Computed values

Compound & Space group & Theory & Remark & Result \\
\hline
Ni$_{2}$IrZn$_{8}$ & Cmmm & r2SCAN & - & nearest neighbours (Ni–Zn) 2.35 Å; nearest neighbours (Zn–Zn) 2.49 Å; nearest neighbours (Ir–Zn) 2.50 Å \\
SrCu$_{2}$In$_{5}$ & Immm & r2SCAN & - & plasma frequency 4.97 eV; rms Fermi velocity 8.91 ×10⁵ m/s; resistivity times mean free path 18.4 ×10⁻¹⁶ Ω m²; lowest plasma frequency 4.31 eV; highest plasma frequency 5.85 eV; resistivity times mean free path along best axis 13.6 ×10⁻¹⁶ Ω m² \\
Mg2CuAl & P63/mmc & r2SCAN & - & formation energy -0.1 eV/atom \\
Ca3Sm2PuN6 & C2/m & r2SCAN & - & electron mass (along b) 4.4 m_e; electron mass (at 7° from [10−1]) 6.1 m_e; electron mass (at 7° from [101]) 14 m_e \\
Sc$_{3}$WRu$_{4}$ & R$\bar{3}$m & r2SCAN & - & bulk modulus 192 GPa \\
Ca$_{3}$GeCl$_{8}$ & R$\bar{3}$m & r2SCAN+rVV10 & - & electron mass (in the ab plane) 0.82 m_e; electron mass (along c) 4.2 m_e \\
La$_{5}$AcN$_{6}$ & C2/m & HSE06 & - & computed band gap 0.7 eV \\
BaAgAmSe$_{3}$ & Cmcm & HSE06 & - & computed least direct gap 1.09 eV \\
LaMg$_{6}$Cu$_{2}$ & P4/mmm & r2SCAN & - & interband ε2 (3 eV) 5.3; interband ε2 (5 eV) 2.3 \\
CrZrTi$_{2}$S$_{6}$ & R3 & r2SCAN & - & volume 19 Å³/atom \\
Ti$_{7}$SiN$_{8}$ & Fm$\bar{3}$m & r2SCAN & - & unscreened plasma energy of free electrons 5.37 eV; lowest plasmon 13.72 eV; plasmonic quality −ε1/ε2 at 633 nm 1.5; sunlight absorbed by an opaque piece 30 %; daylight through a 10 nm film 55 %; mean interband ε2 from 800 to 2500 nm 28 \\
CaLa$_{2}$Ir & R$\bar{3}$m & r2SCAN & - & colour CIELAB (L*) 69; colour CIELAB (a*) 11; colour CIELAB (b*) 13; colour CIELAB (C*) 17 \\
MnNiRh$_{6}$ & P4/mmm & r2SCAN & - & plasma frequency 4.92 eV; rms Fermi velocity 3.18 ×10⁵ m/s; resistivity times mean free path 7.41 ×10⁻¹⁶ Ω m²; lowest plasma frequency 4.54 eV; highest plasma frequency 5.10 eV; resistivity times mean free path along best axis 6.99 ×10⁻¹⁶ Ω m² \\
Fr$_{2}$VS$_{2}$ & Ibam & r2SCAN+rVV10 & - & magnetic moment 0.0 μB/atom \\
TlPm(SO$_{4}$)$_{2}$ & C2/m & r2SCAN & 4f levels left out & computed least direct gap 5.78 eV \\
Ti2IrGa & F-43m & r2SCAN & - & permittivity at 633 nm (ε1) 21; permittivity at 633 nm (ε2) 31 \\
Pr$_{3}$Mn$_{4}$Sn$_{4}$ & Immm & r2SCAN & - & bulk modulus 69 GPa \\
CsBrCl & I4/mmm & r2SCAN+rVV10 & - & electron density of states mass 3.2 m_e; effective density of conduction states at 300 K 1.4e+20 per cm³; distance to the next conduction band 2.31 eV; hole mass 1.4 m_e; hole density of states mass 5.4 m_e; effective density of valence states at 300 K 3.1e+20 per cm³ \\
BaZnInGa$_{2}$ & Imm2 & r2SCAN & - & width of hyperbolic range 0.00 eV; mean interband ε2 from 800 to 2500 nm 22 \\
Ti$_{4}$SnC$_{2}$P & P$\bar{6}$m2 & r2SCAN & - & states at Fermi level with spin-orbit coupling 0.29 per eV per atom \\
MnFe$_{6}$Ga$_{6}$ & Immm & r2SCAN & - & shear modulus 69.4 GPa; Young's modulus 177 GPa; Poisson ratio 0.28; density 7.53 g/cm³; hydrostatic bulk modulus 132 GPa; universal anisotropy index 0.80 \\
TaV$_{2}$Ga & P4/mmm & r2SCAN & - & bulk modulus 143 GPa \\
ZrTa$_{2}$Ru & Immm & r2SCAN & - & plasma frequency 5.39 eV; rms Fermi velocity 6.48 ×10⁵ m/s; resistivity times mean free path 11.3 ×10⁻¹⁶ Ω m²; lowest plasma frequency 3.95 eV; highest plasma frequency 6.09 eV; resistivity times mean free path along best axis 9.09 ×10⁻¹⁶ Ω m² \\
Tl$_{2}$HgSn$_{3}$Br$_{8}$ & R3m & r2SCAN+rVV10 & - & mean Bader charge (Tl) 0.70 e; mean Bader charge (Hg) 0.00 e; mean Bader charge (Sn) 1.18 e; mean Bader charge (Br) -0.62 e \\